Simulation summary

* AlMe2(OiPr) adsorbed on bare Si(100), with buckled dimers (p(2×2)), intact molecule, surface coverage 0.85 nm^-2: r2SCAN+rVV10 (remark: at best metastable, as a reacted form is lower in r2SCAN+rVV10) total Bader charge summed over the adsorbate atoms, net of nuclear charge -0.14 e, ΔE_vac on adsorption -0.48 eV
* amorphous SiO2 with 4.1 OH per nm², reaction O-H* + MoF6 → O-MoF5* + HF at a full inhibitor layer of butylphosphonic acid (bound by BuPO3H2 + OH* → PC4H10O3* + H2O; 3.4 per nm²), less one molecule per cell,, 1.45 nm² cell: optB88-vdW//r2SCAN+rVV10 (remark: not checked against measurements; an unconfirmed saddle; one patch of a glass that a learned potential made; the slab has a lower form) transition-state energy relative to the separated reactants 0.28 eV, activation barrier relative to the adsorbed state 1.38 eV
* a-InGaZnO₄ functionalized with OH at 6.9 groups/nm², surface Zn atom (bonded to 3 O, and to F of the adsorbate; 1.4 Å below the adsorbate-free surface's top heavy atom) beside reacted NF3 (split into FNO (with O from the slab, with no bond to the surface), F (on Ga and Zn) and F (on Ga)), coverage 0.86 × 10¹⁴ cm⁻²: r2SCAN ΔSCF on r2SCAN+rVV10 geometries (remark: its lab check passed, but had no case like this; one small patch, and a learned potential made the glass; the surface is metastable, as it has a lower form; other products may be lower) zinc 2p3/2 core-electron binding energy shift (ΔCEBE) from the same level in the substrate 0.77 eV, initial-state contribution to the substrate-referenced zinc 2p3/2 binding-energy shift 0.25 eV, screening component of the substrate-referenced zinc 2p3/2 binding-energy shift 0.52 eV
* amorphous HfO2 with 6.7 OH per nm², reaction O-H* + WCl5 → O-WCl4* + HCl, 1.19 nm² cell, gas at 10 Pa: transition-state theory on rev-vdW-DF2//r2SCAN+rVV10 (remark: this method missed its lab check on sticking probabilities; a higher saddle may lie on the way; includes a rearrangement of the surface; one patch of a glass that a learned potential made; other bonds change too; the saddle may be that of another motion; with estimated vibrations) Arrhenius activation energy at 250 °C, relative to the adsorbed state 0.75 eV, log10 of the rate constant from the adsorbed state in s⁻¹ at 250 °C 4.7